Calculations on the (001) face of KCl (15.6 Å film) with DFT-PBEsol (remark: doubtful) yield a minimum distance between any two atoms of 3.091 Å.

Calculations on the (110) surface of L10 AuAg (P4/mmm) (8.2 Å film) with DFT-PBE (remark: doubtful) yield a minimum distance between any two atoms of 2.880 Å.